First-principles data

According to PBEsol (partly with r2SCAN force constants) + T-matrix and Boltzmann transport, Br on C's site in 3C-SiC (F-43m) (charge +1, no free-carrier scattering, 1e20 defects/cm³) (remark: the same calculation in r2SCAN missed its lab check on dopants that give free carriers; the defect's scattering is probably a little low; may not be converged in the phonon mesh; from a small supercell, whose images affect the defect strongly) has a lattice thermal conductivity at 300 K (with only the defect's force-constant change) of 246 W/(m K).
At the r2SCAN + T-matrix and Boltzmann transport level, H on Sb's site in AlSb (F-43m) (neutral, H relaxed off the site, like an interstitial beside a vacancy, 1e20 defects/cm³) (remark: this method missed its lab check; rough, as an atom is too loosely held to be harmonic) shows a lattice thermal conductivity at 300 K (free paths limited by boundaries to 20 nm) of 3.27 W/(m K), a lattice thermal conductivity at 300 K (free paths limited by boundaries to 100 nm) of 5.07 W/(m K) and a lattice thermal conductivity at 300 K (free paths limited by boundaries to 1000 nm) of 6.98 W/(m K).
At the r2SCAN + T-matrix and Boltzmann transport level, a Cu_{i} center in sapphire (alumina) (defect charge +2, spin moment 1 μB, n_def = 1×10²⁰ cm⁻³, scattering by free carriers excluded, direction-averaged) (remark: this method missed its lab check on dopants that give free carriers; the defect's scattering is probably a little low; leaves out scattering by the defect's spin or reorientation) shows a lattice thermal conductivity at 300 K (with only the defect's force-constant change, as if it had no mass) of 24.9 W/(m K).
According to r2SCAN + T-matrix and Boltzmann transport, a Fe_{C} center in cubic diamond (carbon) (q = +1, 1 unpaired spin, defect density 1e20 cm⁻³, without phonon-carrier scattering) (remark: this method missed its lab check on dopants that give free carriers; leaves out scattering by the defect's spin or reorientation) has a lattice thermal conductivity at 300 K (free paths limited by boundaries to 20 nm) of 63.6 W/(m K), a lattice thermal conductivity at 300 K (free paths limited by boundaries to 100 nm) of 174 W/(m K) and a lattice thermal conductivity at 300 K (free paths limited by boundaries to 1000 nm) of 339 W/(m K).
At the r2SCAN + T-matrix and Boltzmann transport level, interstitial Mo in zinc-blende BP (F-43m) (neutral, 1e20 defects/cm³) (remark: this method missed its lab check; may not be converged in the phonon mesh; rough, as an atom is too loosely held to be harmonic) shows a lattice thermal conductivity at 300 K (with only the defect's force-constant change, as if it had no mass) of 85.7 W/(m K).
According to PBEsol (partly with r2SCAN force constants) + T-matrix and Boltzmann transport, interstitial Al in alpha-Ga2O3 (R-3c) (charge +3, no free-carrier scattering, 1e20 defects/cm³, averaged over directions) (remark: the same calculation in r2SCAN missed its lab check on dopants that give free carriers; the defect's scattering is probably a little low) has a lattice thermal conductivity at 300 K (with only the defect's force-constant change, as if it had no mass) of 11.4 W/(m K).
At the HSE06 (partly with r2SCAN force constants) + T-matrix and Boltzmann transport level, a Cd_{Si} center in beta-silicon nitride (P63/m) (charge state -2, free-carrier scattering neglected, defect concentration 1 × 10²⁰ cm⁻³, directionally averaged) (remark: the same calculation in r2SCAN missed its lab check on dopants that give free carriers; the defect's scattering is probably a little low; this method makes the pure crystal's conductivity far too high) shows a lattice thermal conductivity at 300 K (free paths limited by boundaries to 20 nm) of 15.7 W/(m K), a lattice thermal conductivity at 300 K (free paths limited by boundaries to 100 nm) of 25.9 W/(m K) and a lattice thermal conductivity at 300 K (free paths limited by boundaries to 1000 nm) of 35.8 W/(m K).
According to r2SCAN + T-matrix and Boltzmann transport, Ni on Al's site in wurtzite AlN (P63mc) (charge -1, 2 unpaired electrons, no free-carrier scattering, averaged over directions) (remark: this method missed its lab check on dopants that give free carriers; the defect's scattering is probably a little low; leaves out scattering by the defect's spin or reorientation) has a lattice thermal conductivity at 300 K (1e17 defects/cm³) of 343 W/(m K), a lattice thermal conductivity at 300 K (1e18 defects/cm³) of 330 W/(m K), a lattice thermal conductivity at 300 K (1e19 defects/cm³) of 264 W/(m K), a lattice thermal conductivity at 300 K (1e20 defects/cm³) of 133 W/(m K) and a lattice thermal conductivity at 300 K (1e21 defects/cm³) of 41.5 W/(m K).
According to PBEsol (partly with r2SCAN force constants) + T-matrix and Boltzmann transport, a vacancy on N's site in wurtzite InN (P63mc) (charge +1, no free-carrier scattering, 1e20 defects/cm³) (remark: the same calculation in r2SCAN missed its lab check on dopants that give free carriers; the defect's scattering is probably a little low; the host's gap nearly or wholly closes in this functional; a lower structure may have been missed; this charge state may not be the stable one) has a lattice thermal conductivity at 300 K (perpendicular to c) of 37.7 W/(m K) and a lattice thermal conductivity at 300 K (along c) of 40.0 W/(m K).
According to PBEsol (partly with r2SCAN force constants) + T-matrix and Boltzmann transport, a C_{i} center in cubic boron nitride (q = -1, 1 unpaired spin, defect density 1e20 cm⁻³, without phonon-carrier scattering) (remark: the same calculation in r2SCAN missed its lab check on dopants that give free carriers; the defect's scattering is probably a little low; leaves out scattering by the defect's spin or reorientation; from a small supercell, whose images affect the defect strongly) has a lattice thermal conductivity at 300 K (free paths limited by boundaries to 20 nm) of 56.3 W/(m K), a lattice thermal conductivity at 300 K (free paths limited by boundaries to 100 nm) of 133 W/(m K) and a lattice thermal conductivity at 300 K (free paths limited by boundaries to 1000 nm) of 230 W/(m K).
At the HSE06 (partly with r2SCAN force constants) + T-matrix and Boltzmann transport level, a Cr_{Ga} center in alpha-gallium nitride (1×10^20 uncharged defects per cm³, each with 3 unpaired electrons, mean over directions) (remark: the same calculation in r2SCAN missed its lab check; leaves out scattering by the defect's spin or reorientation; from a small supercell, whose images affect the defect strongly; the force constants are rough) shows a lattice thermal conductivity at 300 K (with only the defect's mass change) of 214 W/(m K) and a lattice thermal conductivity at 300 K (with only the defect's force-constant change) of 133 W/(m K).
At the r2SCAN + T-matrix and Boltzmann transport level, a Re_{In} center in ZnInGaO4 (indium gallium zinc oxide) (R3m) (ordered structure, charge state +1, 3 unpaired electrons, free-carrier scattering neglected, defect concentration 1 × 10²⁰ cm⁻³) (remark: this method missed its lab check on dopants that give free carriers; the defect's scattering is probably a little low; leaves out scattering by the defect's spin or reorientation; the real, disordered material conducts heat much less well) shows a lattice thermal conductivity at 300 K (perpendicular to c) of 25.3 W/(m K) and a lattice thermal conductivity at 300 K (along c) of 16.4 W/(m K).